* adsorbate-free Ge-terminated Si(001) surface with 2×1 periodicity, reaction SiH4(g) → SiH3* + H* (dissociative adsorption) at the two atoms of one dimer (bare Ge and bare Ge), 2.36 nm² slab cell: r2SCAN+rVV10 transition-state interatomic distance of the Si–Ge bond made in the reaction 2.72 Å, transition-state interatomic distance of the H–Ge bond made in the reaction 1.67 Å, transition-state interatomic distance of the Si–H bond broken in the reaction 1.78 Å, lower bound on the magnitude of the imaginary frequency at the transition state 264 1/cm